First-principles data

crystal; case; theory; remark; charge-transition level (+2/+1) above the valence band edge of bixbyite In2O3 [eV]
near-interfacial O_i defect in a heterostructure of a-Al2O3 on bixbyite In2O3(001); 7.5 Å into the bixbyite In2O3 from interface 1, bonded to 1 In + 2 O at charge +2, bonded to 4 In at charge -2; TASK; "one site in one model; one charge is only metastable; not converged with the cell's size; the same calculation in HSE06 missed its lab check"; -0.11